ZrTiN2 (C2/m), -1.5% uniaxial strain along [100] | r2SCAN | lattice constant a: 10.23 Å | b-axis lattice constant: 3.147 Å | unit cell dimension c: 5.464 Å | ρ: 6.407 g/cc | average distance from each atom to its closest neighbor: 2.158 Å | shortest bond length from Ti to its first coordination sphere: 2.125 Å
PtS2F2 (#12), under 4.5 GPa pressure | r2SCAN+rVV10 (remark: doubtful: two programs disagree under rev-vdW-DF2) | lattice constant a: 6.669 Å